Task: estimate the DFT (r2SCAN) result for the lithium platinum sulfide LiPt$_{2}$S$_{3}$ in #166.
Answer: calculated widest DOS gap near the Fermi level E$_{F}$ 0.990 eV and calculated gap between the highest occupied and lowest unoccupied levels 0.990 eV

Task: estimate the DFT-PBE result for the cesium rubidium titanium fluoride CsRbTiF$_{6}$ in #156.
Answer: calculated lowest direct bandgap 5.077 eV

Task: estimate the DFT (r2SCAN) result for a Sn atom occupying a Hf lattice site (site 2 of 2) in hafnium zirconium titanium nitride Hf$_{2}$Zr$_{2}$TiN$_{5}$ in #160 (1 of 8 replaced).
Answer: lattice constant a 3.194 Å, unit-cell edge length c 39.03 Å, average distance from the dopant site to its 6 nearest neighbors 2.232 Å and relative change in mean atomic volume 0.872 %

Q: What does DFT-PBEsol give for a (001)-oriented slab of scandium monosulfide (roughly 8 Å in thickness, outermost Sc sites occupied by In)?
A: The density of states N(E) averaged over approximately E$_{F}$ ± 0.2 eV is 0.923 states/eV per atom.